Simulation summary

Crystal  Space group  System  Theory  Remark  Result
CH3CCCCH2(ads) → CH3CC(ads) + CH2C(ads) on mixed-terminated (Al/Rh) RhAl(110)  -  -  r2SCAN+rVV10//rev-vdW-DF2  not checked against measurements  reaction energy (each species adsorbed separately) 0.26 eV
gaseous GeCl3(dmp)  -  name: trichloro(3-dimethylaminopropyl)germane  binary-encounter-Bethe (BEB) theory on Hartree-Fock orbitals with an ωB97M-V threshold  not checked against measurements  peak total electron-impact ionization cross section 26.7 Å²; electron energy at the peak of the ionization cross section 74 eV
amorphous SiO2 with a methylated surface, used as a model of SiOCH, having 2.8 Si-CH3 and 1.4 OH per square nanometer  -  reaction OH* + PhPO3H2 → C6H6O3P* + H2O (PhPO3H2 = phenylphosphonic acid), 1.45 nm² supercell, gas pressure 10 Pa  transition-state theory on r2SCAN+rVV10  this method missed its lab check on sticking probabilities; one patch of a glass that a learned potential made; the slab may have a lower form  log10 of the net rate per site in s⁻¹, ignoring competing reactions (150 °C) -9.0; log10 of the net rate per site in s⁻¹, ignoring competing reactions (250 °C) -6.8; log10 of the net rate per site in s⁻¹, ignoring competing reactions (350 °C) -6.1; log10 of the net rate per site in s⁻¹, ignoring competing reactions (450 °C) -5.5
gas-phase reaction Ru(chd)(CO)2 + Si(OH)(CH3)(OSiH3)2 → RuH(OSi(CH3)(OSiH3)2)(chd)(CO)2  -  second reactant: a molecular model of a silanol beside a methyl; surface modeled: a low-k organosilicate; chd: 1,3-cyclohexadiene  PW6B95-D3(BJ)//ωB97X-D3(BJ)  not checked against measurements; the new group bends back onto the metal, which a surface may not allow  reaction enthalpy at 298 K -49.4 kJ/mol
β-trisilicon tetranitride  -  Ge dopant on a N site, charge 0, spin 1/2, on the N site with 3 Si at a mean 1.73 Å, about C3h symmetry, nucleus: Si with 4 N at 1.71 to 1.74 Å, 3.98 Å from the atom with the most spin, mean of 6 alike  DD-PBE0 on HSE06 geometries  this charge is never the stable one; the isotropic part lacks core polarization  isotropic ²⁹Si hyperfine coupling a -2.37 MHz; axial ²⁹Si hyperfine coupling b (A∥ = a + 2b) -0.21 MHz
second intermediate in the aqueous cleavage of the Si-N bond of Si(OH)3-N(SiH3)2 (a cluster model of silicon nitride) by HF with H3PO4  -  3 further explicit waters, etchant at 1 mol/L, its parts already together, associative path; at this point: adduct  B3LYP-D4/C-PCM  -  Si-N distance (bond to the leaving group) 1.740 Å; Si-F distance (new bond) 1.714 Å; angle between the new bond and the bond to the leaving group 93 degrees
interstitial H in amorphous In2O3  -  charge -1, as a hydroxyl whose O is bonded to In at 2.19 Å, In at 2.27 Å, In at 2.29 Å, with the next O 2.18 Å from H  DFT (r2SCAN)  a learned potential made the glass; this method's wavenumbers just missed their lab check  harmonic O-H stretch wavenumber 3624 cm-1; O-H bond length 0.973 Å; Bader charge of H 0.61 e
gas-phase reaction AlHMe2 + HF → AlHMeF + CH4  -  -  r2SCAN-D4//PBE0-D3(BJ)  not checked against measurements; the reactants first form a complex; the barrier from the reactants' complex may be much higher  activation enthalpy at 298 K (one step, from separated reactants) -40.6 kJ/mol
CO2 on an amorphous HfO2 film surface with [OH] = 6.7 nm⁻²  -  coverage 0.84 per nm², reacted: CHO3 (with OH from the surface, on Hf)  ωB97M-V//r2SCAN+rVV10  not checked against measurements; one small patch, and a learned potential made the glass; other products may be lower  reactive adsorption energy from the gas (negative if exothermic) -0.56 eV
clean Si(001)-2×1 with one Ge atom just underneath the site  -  reaction SiH4(g) → SiH3* + H* (dissociative adsorption) at the two atoms of one dimer (bare Si and bare Si), periodic surface cell, 2.36 nm²  transition-state theory on rev-vdW-DF2//r2SCAN+rVV10  r2SCAN+rVV10 missed its lab check on barriers  log10 of the rate constant of crossing the barrier in s⁻¹ (from the adsorbed state, 800 °C) 10.6
single Cu atom on freestanding h-BN monolayer with a 21.8° tilt grain boundary of pentagon-heptagon (5-7) pairs containing B-B bonds  -  TS for passing through the sheet  r2SCAN+rVV10  -  deformation energy of the sheet 5.78 eV
Rh(111) with one in four surface atoms substituted by Zr  -  -  r2SCAN+rVV10  the program warned about an electronic state; the slab's magnetism may be an artefact; the added element's arrangement is assumed  work function 4.70 eV
the reaction Ni(CO)4* → Ni(CO)3* + CO* on Al/Ni-terminated NiAl(110) precovered with 6.4 CO per nm²  -  0.94 nm² cell  harmonic transition-state theory on r2SCAN+rVV10//rev-vdW-DF2  the same calculation in rev-vdW-DF2 missed its lab check on clean surfaces' barriers; any barrier to entering the layer is left out; may be too fast, as any rise to the separated fragments isn't counted  log10 of the reaction probability per collision from the gas (300 °C, if the layer doesn't block it) -3.6
gas-phase dissociation TeMe(SH) → TeMe + SH  -  -  r2SCAN-D4//ωB97X-D3(BJ)  not checked against measurements  bond dissociation energy at 0 K 2.18 eV
reaction Ni(CO)4(g) + 2 SiH4(g) → NiSi2(s) + 4 CO(g) + 4 H2(g), per Ni(CO)4 consumed  -  -  ωB97M(2) with measured sublimation enthalpies and rev-vdW-DF2's formation energy of the solid  the same calculation in ωB97M-V missed its lab check  reaction enthalpy at 298 K 2.59 eV
monoclinic zirconium(IV) oxide  P21/c  O self-interstitial, charge -1, spin 1/2, about C1 symmetry, nucleus: O with 2 O at 2.04 to 2.32 Å and 3 Zr at 2.11 to 2.36 Å, part of the defect and with the most spin  hybrid DFT (HSE06)  this charge is never the stable one  net p spin on the atom (in its PAW sphere) 0.516 electrons
tantalum(IV) carbide (TaC)  Fm-3m  cleavage on the (111) plane, interlayer spacing 1.29 Å at the cut, C termination on one face and Ta on the other  DFT (r2SCAN)  -  rigid separation energy (at a rigid opening of 1.05 Å) 5.817 J/m²; rigid separation energy (at a rigid opening of 1.4 Å) 7.565 J/m²; rigid separation energy (at a rigid opening of 1.9 Å) 8.980 J/m²; rigid separation energy (at a rigid opening of 2.6 Å) 9.757 J/m²; rigid separation energy (at a rigid opening of 3.6 Å) 10.060 J/m²; rigid separation energy (rigidly separated, far apart) 10.189 J/m²
reaction H2O* + I* → HI* + OH* on Si-terminated Mo3Si(110)  -  -  rev-vdW-DF2  not checked against measurements  reaction energy (each species adsorbed separately) 0.70 eV
a free-standing (111) film of 2 cation layers cut from polar orthorhombic (Pca21) Hf0.5Zr0.5O2  -  polar axis c, Hf and Zr in alternate planes, with 4 H2O taken up on each face and 1 × (H⁺ taken off on the positive face and H⁺ added on the negative face) per 45 Å² cell  PBEsol on r2SCAN+rVV10 geometries  not checked against measurements  surface energy (mean of both faces, relative to the crystal and free H2O at 0 K) -0.38 J/m²; energy relative to the bulk monoclinic (P21/c) phase and free H2O at 0 K -215.5 meV per cation; energy of the crystal that it was cut from relative to the bulk monoclinic (P21/c) phase 55.2 meV per cation; energy change from the bare film (per cell, taking up H2O, negative if favorable) -9.172 eV
Ge(001)-(2×1)-H surface  -  reaction SiCl2(g) + H* → SiHCl2* (insertion in a surface bond) at a surface Sn atom next to Ge, periodic surface cell, 2.56 nm²  HSE06-D3(BJ)//r2SCAN+rVV10  not checked against measurements  activation barrier (from the adsorbed state) 0.51 eV; transition-state energy (relative to the separated reactants) -0.44 eV; reverse barrier 1.90 eV
reaction WF6(g) + SiHCl3(g) → W(SiCl3)F5(g) + HF(g)  -  -  transition-state theory with Eckart tunneling on r2SCAN-D4//ωB97X-D3(BJ)  not checked against measurements  log10 of the rate constant in cm³ molecule⁻¹ s⁻¹ (100 °C, high-pressure limit) -44.5; log10 of the rate constant in cm³ molecule⁻¹ s⁻¹ (200 °C, high-pressure limit) -38.1; log10 of the rate constant in cm³ molecule⁻¹ s⁻¹ (300 °C, high-pressure limit) -34.0; log10 of the rate constant in cm³ molecule⁻¹ s⁻¹ (400 °C, high-pressure limit) -31.0
O vacancy in a stack of monoclinic HfO2(010) sandwiched between Mo(110) electrodes, with an excess of 5.6 O per nm²  -  within the monoclinic HfO2 layer, d = 7.3 Å from the electrode's outermost plane, interface 2, 3 Hf neighbours, 9.4×10¹³ cm^-2  DFT (r2SCAN)  one site in one model; another charge is nearly as low  charge state at the electrode's Fermi level 0.00 e; number of Bader electrons that the electrode gains from the defect 0.00; shortest distance across the vacancy, Hf-Hf 3.31 Å
iridium (Ir)  Fm-3m  free-standing 3 nm thick (110) film, 22-monolayer film, J ∥ [1-10], 300 K  PBEsol on rescaled r2SCAN geometries  not checked against measurements  ballistic conductance per width (Fermi level shifted by -0.2 eV) 57.6 G₀/nm; ballistic conductance per width (Fermi level shifted by -0.1 eV) 58.5 G₀/nm; ballistic conductance per width (Fermi level shifted by +0.1 eV) 61.6 G₀/nm; ballistic conductance per width (Fermi level shifted by +0.2 eV) 62.7 G₀/nm
Cl_O in a-InGaZnO4  -  O site with Ga, Zn and In neighbors at 1.82, 2.01 and 2.11 Å in the pristine host, Fermi level at the CBM, relative to ½Cl2 and ½O2  DFT (r2SCAN)  a learned potential made the glass; not checked against measurements; one site in one model  formation energy (charge +1) 1.57 eV